DFT results

compound	symmetry	method	remark	orientationally averaged electronic relative permittivity ε_r,∞	n_∞ (orientational average)
Ag2ZnF4	I-4	DFT (PBEsol)	doubtful	2.511	1.585